Calculated properties

thermal (plasma-free) ALD of Ir on Ir(100), Ir(acac)(CO)2 + N2H4 chemistry, doses: 10 Pa for 2 s then 100 Pa for 10 s, with 5 s purges, acac: acetylacetonate; a mean-field microkinetic model on optB88-vdW//rev-vdW-DF2 (worse than guessing on published processes) (remark: this model missed its lab check; the model has no sink for the precursor's carbon, so any that stays limits growth; no sign that the precursor is stable); highest temperature of the ALD window (scanned from 50 to 400 °C): 400 °C
Rh(C2H4)2Cp/O3/H2 thermal ALD process for Rh on Rh(100), doses: 10 Pa for 2 s then 100 Pa for 10 s then 100 Pa for 10 s, with 5 s purges; a mean-field microkinetic model on r2SCAN+rVV10//rev-vdW-DF2 (worse than guessing on published processes) (remark: this model missed its lab check; the precursor already loosens a ligand as it lands; the model has no sink for the precursor's carbon, so any that stays limits growth; no sign that the precursor is stable; saturation is unsure, as dense layers rebuild the surface); highest temperature of the ALD window (scanned from 50 to 400 °C): 400 °C
thermal atomic layer deposition of ruthenium on Ru(10-11) with Ru(C6H6)(CHD) as precursor and O2 as co-reactant, doses: 10 Pa for 2 s then 100 Pa for 10 s, with 5 s purges, chd: 1,3-cyclohexadiene; a mean-field microkinetic model on rev-vdW-DF2 (worse than guessing on published processes) (remark: this model missed its lab check; the model has no sink for the precursor's carbon, so any that stays limits growth; no sign that the precursor is stable; saturation is unsure, as dense layers rebuild the surface; rests on which adsorbates are assumed to crowd each other; the precursor may go on decomposing, so the real window may end far lower; the film may be impure); highest temperature of the ALD window (scanned from 50 to 400 °C): 400 °C